DFT results

Task: estimate the rev-vdW-DF2 result for CCHCHCHCCC adsorbed on Mo(110).
Answer: d(C_ads–Mo_surf), shortest 2.04 angstrom and maximum C-C bond length within the adsorbate 1.44 angstrom

Task: estimate the rev-vdW-DF2 result for HCO/β-Mo2N(001) (mixed Mo/N termination).
Answer: d(C_ads–Mo_surf), shortest 2.12 angstrom, d(O_ads–Mo_surf), shortest 2.12 angstrom, d_C–H of the adsorbed species 1.11 angstrom and d_C–O of the adsorbed species 1.40 angstrom